compound & symmetry & case & functional & remark & result \\
\hline
Ti$_{2}$Ni$_{2}$Ga & No. 127 & - & MACE-MPA-0 (machine-learned potential) & - & elastic stiffness coefficient c$_{44}$ 63.94 GPa; ν (Hill average) 0.337; longitudinal acoustic velocity (polycrystalline average) 5.591 km/s; transverse wave speed c$_{T}$ in a polycrystalline solid 2.776 km/s; Debye temperature from elastic constants 385.8 K \\
TiVO$_{3}$ & No. 161 & - & AM05 & not the ground state; doubtful: it includes the strain energy of another functional's geometry & ΔE$_{f}$ -2.65 eV/atom \\
ordered K$_{0.6}$Na$_{0.4}$I (010) & No. 71 & film thickness 10.3 Å & HSE12s & - & calculated lowest direct band-gap energy E$_{dir}$ 4.804 eV \\
TaNbO4 & I41 & neutral O vacancy (site 4 of 4), 24-atom cell, from the pure elements & r2SCAN & - & formation enthalpy 6.31 eV \\
InCoF6 & R-3 & - & r2SCAN+rVV10 & - & largest on-site spin moment 3.212 μB \\
Hf$_{2}$MoGa$_{5}$ & No. 139 & neutral vacant Ga site (next to 6 Ga, 4 Hf and 2 Mo), periodic cell with 32 atoms & PBEsol & - & N(E) within ~0.4 eV of E$_{F}$ 0.504 states/eV per atom \\
CaNi$_{2}$P$_{4}$ (010) & No. 70 & film thickness 6.9 Å & PBEsol & - & E$_{surf}$ 1.11 J/m^2 \\
IrPdSi2 & P21/m & (010) surface, 7.0 Å film & mBEEF & - & E$_{surf}$ 1.99 J/m^2 \\
FeIrB (010) & No. 43 & film thickness 9.7 Å & r2SCAN+rVV10 & doubtful: it includes the strain energy of another functional's geometry & E$_{surf}$ 2.29 J/m^2 \\
Hf$_{3}$PtS$_{8}$ & - & neutral Pt antisite on the Hf site (site 1 of 2) in a sheet, 36-atom host supercell, chemical potentials taken from the elemental phases & optPBE-vdW & doubtful: it includes the strain energy of another functional's geometry & formation enthalpy 4.02 eV \\
Co$_{2}$Ge$_{3}$ (010) & No. 15 & film thickness 4.9 Å & r2SCAN+rVV10 & - & N(E) within ~0.2 eV of E$_{F}$ 0.515 states/eV per atom \\
anatase HfO$_{2}$ (110) & No. 141 & film thickness 4.2 Å & r2SCAN & - & ionisation energy 5.57 eV \\
Ba$_{2}$TbNbO$_{6}$ (100) & No. 87 & film thickness 5.9 Å & HSE06 & - & electron affinity (EA) 1.17 eV \\
CoNiAl$_{6}$ & No. 187 & substitutional Pt impurity at the Ni site, substituted fraction x = 1/4 & r2SCAN & - & substitutional energy -0.94 eV \\
Ta$_{3}$VIr$_{2}$Co$_{4}$ & No. 38 & - & r2SCAN & - & ΔE$_{f}$ -0.27 eV/atom \\
NiAs-type AlP & - & neutral vacant P site, periodic cell with 48 atoms & v2-sregTM & - & N(E) within ~0.4 eV of E$_{F}$ 0.125 states/eV per atom \\
ordered Ca$_{4}$Mg$_{2.5}$Zn$_{0.5}$ & No. 65 & - & PBEsol & - & average volume per atom 31.1 Å^3/atom \\
Mg2BiPO6 & Cmcm & Ge substituting for Bi, 1 in 4 & GW (G0W0 from r2SCAN) & - & calculated maximum bandgap in the neighbourhood of the Fermi energy 3.385 eV; calculated energy of the lowest unoccupied state relative to the highest occupied state 3.385 eV \\
FeB4 & Pnnm & Al substituting for Fe, 1 in 8 & r2SCAN & - & unit-cell parameter a 4.579 Å; unit cell dimension b 5.269 Å; unit-cell edge length c 2.989 Å; average distance from the dopant site to its 12 nearest neighbors 2.162 Å; ΔV$_{atom}$/V$_{atom}$ 1.518 % \\
In2Sn5 & Immm & (010) surface, 11.2 Å film & HSE12 & - & calculated band gap E$_{g}$ 0.00 eV \\
D0c Pt$_{3}$Al & - & substitutional W impurity at the Pt site (site 1 of 2), 16.7% W doping & HSE06 & - & N(E) within ~0.4 eV of E$_{F}$ 0.578 states/eV per atom \\
Ta$_{4}$AlC$_{3}$ MAX phase & - & substitutional Ag impurity at the Al site, 16.7% Ag doping & rev-vdW-DF2 & - & N(E) within ~0.4 eV of E$_{F}$ 0.261 states/eV per atom \\
WCo$_{2}$Pt & No. 119 & - & r2SCAN+rVV10 & - & net magnetic moment μ 0.64 Bohr magnetons per atom \\
Pb$_{2}$CdSnTe$_{4}$ (11$\bar{2}$0) & No. 160 & film thickness 11.2 Å & HSE06 & - & electron affinity (EA) 3.91 eV \\